Calculated properties

the Sc3As2Se(010) surface (Immm) was studied in DFT-r2SCAN, where its surface energy equals 0.7 J/m².